amorphous InGaZnO4 with a low mass density of 5.24 g cm⁻³, O atom (neighbours Zn at 1.96 Å (which has 4 O), Zn at 1.98 Å (4 O), In at 2.19 Å (6 O), In at 2.22 Å (4 O); 2.51 Å from the defect) at an O vacancy (charge 0; the missing O was bonded to 2 In and 1 Zn; nearest metals In at 1.6 Å, In at 1.7 Å, Zn at 2.2 Å, Ga at 3.2 Å and Zn at 3.3 Å)
functional: LAK with a full core hole on r2SCAN geometries
remark: such values missed their lab check; a learned potential made the glass
O K-edge absorption onset shift relative to the same atom without the defect: -0.19 eV
O K-edge absorption centroid shift relative to the same atom without the defect: -0.13 eV